SevenNet-l3i5 (machine-learned potential) run on TaTiHf2O8 (#10) finished: Voigt–Reuss–Hill shear modulus = 80.11 GPa, E_VRH = 210.0 GPa, ν_VRH = 0.311, longitudinal wave speed cL in a polycrystal = 5.986 km/s, polycrystalline transverse sound velocity = 3.138 km/s, elastic Debye temperature θD = 454.6 K
MACE-MPA-0 (machine-learned potential) run on Ta2LiCsO6 (#25) (remark: doubtful: it relaxed to a cell whose proportions differ from the given one's by over 8%) finished: Voigt–Reuss–Hill shear modulus = 19.68 GPa, E_VRH = 49.27 GPa, ν_VRH = 0.252, longitudinal wave speed cL in a polycrystal = 3.462 km/s, polycrystalline transverse sound velocity = 1.995 km/s, elastic Debye temperature θD = 242.7 K